Calculations on Hf on the Zr site in FeB-type zirconium monogermanide (1-in-16 replacement) with DFT-HSE06 yield a substitution energy of 0.40 eV.

Calculations on Ge on the Al site (site 2 of 2) in zinc aluminum tin nitride (Zn3Al2Sn3N8) (P-4) (1-in-4 replacement) with MACE-MPA-0 (machine-learned potential) yield a substitution energy of 1.93 eV.

Calculations on Zr on the Ta site in trirutile magnesium ditantalate (1-in-8 replacement) with DFT-HSE06 (remark: doubtful: it includes the strain energy of another functional's geometry) yield a substitution energy of 1.76 eV.

With DFT-PBEsol, we obtain for Ag on the Zn site in cadmium mercury zinc sulfide (CdHgZn2S4) (P-42m) (1-in-8 replacement) a substitution energy of 2.12 eV.